Calculated properties

r2SCAN+rVV10 gives Li₂HgSiTe₄ (space group I4̄, No. 82) a ΔHf of -0.52 eV atom⁻¹. r2SCAN+rVV10 gives GeSi₂Te₅ (space group P1̄, No. 2) a volume of 33.1 Å3/atom. r2SCAN gives Nb₃N₂ (space group P6₃/mcm, No. 193) a ΔHf of -0.94 eV atom⁻¹. r2SCAN gives ScGaN₂ (space group Pnma, No. 62) a calculated energy band gap of 1.61 eV. r2SCAN gives Os2TaAl (space group P-3m1) a calculated energy band gap of 0.00 eV. r2SCAN+rVV10 gives LaCo2As3 (space group Pbcm) a ΔHf of -0.65 eV atom⁻¹. r2SCAN+U gives Mg₃Ni₂Mn₃O₈ (space group C222, No. 21) (remark: the magnetic order is undecided) a maximum atomic magnetic moment μ_max of 4.23 Bohr magnetons, a magnetisation μ0M of 0.00 T and a min(E_non-FM) − EFM of -61 meV per magnetic atom. the RPA on formation and cohesion (on r2SCAN's orbitals) predicts that Ba₂Pd₃Ge (space group R3̄m, No. 166) has an ACFDT-RPA formation energy of -0.59 eV atom⁻¹ and a cohesive energy E_coh from ACFDT-RPA of 3.62 eV atom⁻¹.